Simulation summary

formula	case	theory	remark	mean metal–anion–metal bridging angle between octahedra [degrees]
Sr-site-substituted SrTiO₃ in the perovskite structure (4 Ca per 8 f.u.)	one quasi-random cell, (001) film at -3% biaxial strain, space group P42mc, pseudocubic axes a ≤ b	DFT-PBEsol	not checked against measurements; the perovskite cell's tilts and polarity may come from its cation order; for one orientation of the dopants	158.5